Calculated properties

hexagonal Si2Ta (P6_222, #180), Sc substituting for Ta (Sc_{Ta}), rich limits set by the pure elements or spontaneous vacancies, ignoring other compounds by PBEsol on r²SCAN geometries (remark: not checked against measurements) → solution energy of Sc under Ta-rich conditions, relative to bulk Sc 0.09 eV, solution energy of Sc under Si-rich conditions, relative to bulk Sc -1.66 eV
Ni2Si (Pnma), Fe on Ni's site, the lowest of the inequivalent sites by RPBE on r²SCAN geometries (remark: not checked against measurements) → Fe impurity formation energy, referenced to bulk Fe and bulk Ni 0.45 eV
NiSi (Pnma), interstitial I, most stable site, I taken from HI with release of H2 by r²SCAN+rVV10 on rescaled r²SCAN geometries (remark: not checked against measurements; the lowest interstitial has a host atom off its site, which may take a high barrier to reach; the small cell strains the interstitial, raising its energy) → solution energy E_sol excluding zero-point energy 6.78 eV, heat of solution with the ZPE correction calculated in r2SCAN 6.80 eV
an extra Ti atom in fluorosilicate glass (SiOF) with 7% F, charge +2, Fermi level at mid-gap, mean over cells' lowest sites by DD-PBE0 on r²SCAN geometries (remark: not checked against measurements; the glass is a bond-switching model) → solution energy (atomic Ti reference) -4.46 eV
tetragonal Mo2N (I4_1/amd, #141), Li substituting for Mo (Li_{Mo}) by PBEsol on r²SCAN geometries (remark: not checked against measurements; the host's order may not be its lowest; the perfect host can distort, which makes this less sure; may not be converged with the cell's size) → Li impurity formation energy, referenced to bulk Li and bulk Mo -0.89 eV
Rh_i in amorphous MgAl2O4, charge 0, mean over cells' lowest sites by r²SCAN+rVV10 on r²SCAN geometries (remark: not checked against measurements; a learned potential made the glass) → formation energy in the Rh-rich limit (bulk Rh reference) 3.33 eV, solution energy (atomic Rh reference) -2.46 eV
orthorhombic Si2Ti (Cmcm, #63), Nb at an interstitial site (Nb_{i}) by PBEsol on r²SCAN geometries (remark: not checked against measurements; it pushes an atom of Ti off its site) → Nb defect formation energy (reference: elemental bulk Nb) 4.53 eV
cubic Ni3Si (Pm-3m, #221), Ag substituting for Ni (Ag_{Ni}), rich limits set by the pure elements or spontaneous vacancies, ignoring other compounds by optB86b-vdW on r²SCAN geometries (remark: not checked against measurements) → solution energy of Ag under Ni-rich conditions, relative to bulk Ag 1.76 eV, solution energy of Ag under Si-rich conditions, relative to bulk Ag 1.15 eV